Simulation summary

At the rev-vdW-DF2 level, Au2WS4 (I-42m) shows a lowest q = 0 optical phonon frequency ν_opt (minus sign if imaginary) of 34.34 cm⁻¹.